DFT results

We ran PBEsol+SOC on a (110)-oriented MnNi2Zn surface [Fm-3m, No. 225] (slab thickness = 4.0 Å) and found that its work function is 4.34 eV.
When the (10-10) surface of Zr2Fe3Si [P63/mmc] (8.5 Å film) is calculated with HSE, the work function is 3.87 eV.
When a free-standing 2D crystal of PdSnSe3 is calculated with HSE, the work function is 5.18 eV.
We ran DFT-LDA on a (100)-oriented Sr2In3Bi2 surface [C2/m, No. 12] (slab thickness = 16.8 Å) and found that its work function is 3.40 eV.
We ran BEEF-vdW on a film, in (001) orientation, of Ag4Cu (t_film ≈ 11 Å, surface ∥ parent {103}_tet, Pd replacing the outermost Ag) and found that its work function is 4.97 eV.
We ran r²SCAN on a film, in (101) orientation, of BaSr2In3 (t_film ≈ 8 Å, surface ∥ parent {310}_cubic) (remark: doubtful) and found that its work function is 2.96 eV.
We ran r²SCAN+rVV10 on the (001) surface of Ti2Au [I4/mmm] (11.1 Å film) and found that its work function is 4.29 eV.
We ran HSE on a (11-20)-oriented ordered Zr0.5Ti1.5CS surface [P3m1, No. 156] (slab thickness = 4.8 Å) and found that its work function is 3.45 eV.
When a (110)-oriented Zr3Mn2Au surface [P4/mmm, No. 123] (slab thickness = 4.5 Å) is calculated with HSE, the work function is 3.36 eV.
When a (001)-oriented ordered Hf0.8Zr0.2C surface [I4/m, No. 87] (slab thickness = 9.2 Å) is calculated with HISS (remark: doubtful), the work function is 4.10 eV.
We ran MS-B86bl on a (11-20)-oriented ordered Hf2In0.5Ga0.5N surface [P-6m2, No. 187] (slab thickness = 8.0 Å) and found that its work function is 3.24 eV.
We ran HSE on the (11-20) surface of CoPd [P-6m2] (5.3 Å film) and found that its work function is 4.54 eV.
When a (110)-oriented BaPdIn surface [P213, No. 198] (slab thickness = 10.1 Å) is calculated with TM, the work function is 2.52 eV.
We ran GGA-PBEsol on a (100)-oriented U2Co2Sn surface [P4/mbm, No. 127] (slab thickness = 3.6 Å) and found that its work function is 3.01 eV.
When a film, in (110) orientation, of PtAu3 (t_film ≈ 8 Å, surface ∥ parent {100}_cubic) is calculated with DFT-LDA, the work function is 5.44 eV.
We ran HSE on a (101)-oriented TiNi2Si3 surface [I4/mmm, No. 139] (slab thickness = 3.7 Å) (remark: doubtful) and found that its work function is 4.56 eV.
We ran r²SCAN on a (0001)-oriented Co3Al4 surface [R-3m, No. 166] (slab thickness = 12.8 Å) and found that its work function is 4.51 eV.
When a film, in (0001) orientation, of AuCu2Sn4 (around 9 Å in thickness, indices relative to the ordered structure's axes, outermost Sn exchanged for Bi) is calculated with HSEsol, the work function is 4.39 eV.
When a (110)-oriented HfTiTaPd surface [P4mm, No. 99] (slab thickness = 4.6 Å) is calculated with DFT-LDA, the work function is 3.68 eV.
We ran OFR2 on the (0001) surface of Sc3Rh2 [P-3m1] (5.5 Å film) and found that its work function is 2.77 eV.
We ran WC on the (10-10) surface of ScAu5 [P-62m] (17.3 Å film) and found that its work function is 4.73 eV.
We ran optB88-vdW on a free-standing 2D crystal of Ta2CSeTe [P3m1, No. 156] (1-layer slab) (remark: doubtful) and found that its work function is 5.28 eV.
When a (10-10)-oriented Ni3Cu5In4 surface [P-3m1, No. 164] (slab thickness = 3.7 Å) is calculated with GGA-PBEsol, the work function is 4.23 eV.
We ran HSE on a (100)-oriented LaPtAuSi2 surface [P4/nmm, No. 129] (slab thickness = 10.8 Å) and found that its work function is 4.14 eV.